First-principles data

B1 zinc oxide, under biaxial strain of +0.5% in the (001) plane; DFT-LDA; energy relative to the unstrained structure: 0.344 meV/atom; average in-plane stress (σ_xx + σ_yy)/2 (tensile > 0): 1.206 GPa
NiCo₂Si₆ in No. 139, -2% strain applied along the [100] axis; r2SCAN meta-GGA; density of electronic states g(E) within roughly 0.2 eV on either side of the Fermi level: 0.230 states/eV per atom; energy relative to the unstrained structure: 3.708 meV/atom; uniaxial stress (tension positive): -4.513 GPa
ordered W₀.₅Mo₀.₅ in No. 65; r2SCAN meta-GGA; density of electronic states g(E) within roughly 0.2 eV on either side of the Fermi level: 0.477 states/eV per atom
ordered WS₁.₂₅Se₀.₇₅ in No. 8, +0.5% strain applied along the [001] axis; PBE+D3(BJ); maximum first-shell bond length around tungsten: 2.533 angstrom; average lateral strain: -0.083 %